Computed values

| Formula | Space group | Theory | Energy of formation [eV per atom] |
|---|---|---|---|
| Ti3SiO8 | No. 65 | MACE-MPA-0 (machine-learned potential) | -3.04 |